Compound	Space group	Method	Unit-cell parameter a [Å]	Unit cell dimension b [Å]	Length of lattice vector c [Å]	Mass density [g/cm^3]	Mean nearest-neighbor separation [Å]	Interaxial angle β in the conventional cell [degrees]
BaCaTi2O6	Pm	DFT-LDA	3.863	5.510	5.546	5.192	2.016	90.30